TiNb5W2Co4 [I4/mmm, No. 139] by r2SCAN+rVV10 => near-Fermi-level density of states (DOS, window half-width ≈ 0.4 eV) 0.684 states/eV per atom, electron spin polarization in an energy window around E_F 41.90 %, maximum atom-resolved spin moment 1.613 μ_B
Cd5Zn2Te7 [R3m, No. 160], Bi_Te center (site 5 of 7), 1 in 21 by r²SCAN (remark: doubtful: the moment doesn't fit the electron count, so bands are partly filled on this k-mesh) => total spin magnetic moment of the cell 0.556 μ_B, maximum atom-resolved spin moment 0.140 μ_B
Ti2Rh6B [Fm-3m, No. 225] by BLYP => near-Fermi-level density of states (DOS, window half-width ≈ 0.2 eV) 0.604 states/eV per atom
Fe2Co3, (0001) thin film, about 8 Å thick ({111} on the underlying cubic axes), with Pd for the outermost Co by r²SCAN => WF 4.35 eV
VPdS2 [P-6m2] by r²SCAN => near-Fermi-level density of states (DOS, window half-width ≈ 0.4 eV) 0.595 states/eV per atom
Pt3Ni2Au [P4/mmm, No. 123], (110) slab, 7.7 Å film by LDA => WF 5.61 eV
Ta2NbWS8 [P3m1, No. 156], Cl_S center (site 4 of 8), 1 in 32 by r2SCAN+rVV10 => unit-cell parameter a 3.287 Å, cell parameter along the c axis 24.75 Å, average bond length at the dopant site (3 nearest neighbors) 2.573 Å, volume change per atom 0.050 %
V2MnBr6 [C2/m, No. 12] by LDA (remark: not the ground state; doubtful: the moment doesn't fit the electron count, so bands are partly filled on this k-mesh) => maximum atom-resolved spin moment 4.593 μ_B
HfSnS4 [P3m1], Nb substituting for Hf (site 1 of 2), 1 in 6 by vdW-DF2 => substitution energy E_sub 2.37 eV
Cd4ZnSe3S2 [C2] by GGA-PBEsol => average electron effective mass 0.08 m0
CuIn [P4/mmm, No. 123] by HSE => near-Fermi-level density of states (DOS, window half-width ≈ 0.4 eV) 0.275 states/eV per atom
SnGe11 [Cm, No. 8] by HSE => near-Fermi-level density of states (DOS, window half-width ≈ 0.4 eV) 0.015 states/eV per atom
MgIrZn2 [I-4m2, No. 119], (100) slab, 5.6 Å film by GGA-PBEsol => surface energy γ 1.51 J/m2
NbMoCu2Al8 [P312, No. 149], Va_Cu× center (next to 9 Al and 3 Mo), 36-atom cell by r²SCAN => near-Fermi-level density of states (DOS, window half-width ≈ 0.4 eV) 0.526 states/eV per atom
Rb2PdH2 [I4/mmm, No. 139], (001) slab, 12.7 Å film by HSE => ionisation energy 2.20 eV
Mo2Re2S7Se [Pm, No. 6], Va_S× center (site 1 of 7), 24-atom cell, from the pure elements by HSE06+D3(BJ) (remark: doubtful: it includes the strain energy of another functional's geometry) => ΔE_f 2.06 eV